Computed values

Task: estimate the r²SCAN+rVV10 result for CsC₆P (space group #12).
Answer: cell volume per atom 17.9 Å³ per atom

Q: What does r²SCAN+rVV10 give for Rb2Te3 (space group Cmc21)?
A: The crystallographic density Dx is 4.56 g/cm^3, the energy above the convex hull of competing phases is -19 meV atom⁻¹ and the cohesive energy of the solid is 2.70 eV atom⁻¹.